Simulation summary

1. ScAl (CsCl type) fault set up as an APB on (1 2 1) with shift vector 1/2[1 1̄ 1] and ending at a shift close to [0.57 -0.57 0.57]: RPBE (remark: not checked against measurements; it slid to another displacement vector as it relaxed) excess energy per unit area of the APB 0.398 J m-2
2. a-In-Zn-O (cation ratio In:Zn = 1:2), Zn atom (bonded to 5 O and 1 H; to 5 O without the defect; 1.75 Å from the defect) at interstitial H (charge -1; as H on metal; nearest metals Zn at 1.7 Å, Zn at 1.7 Å, Zn at 1.8 Å, Zn at 2.8 Å and In at 3.2 Å): DFT (r2SCAN) (remark: not checked against measurements; a learned potential made the glass; it may ionize in a larger cell; usually not the lowest form at this charge; without the cell's charged background, about 0.2 eV higher per unit of positive charge; with the core hole its sign may differ) initial-state chemical shift of the Zn 1s binding energy from its mean in the defect-free film -0.20 eV, Zn 1s binding energy shift in the initial-state approximation, relative to the same atom without the defect -0.17 eV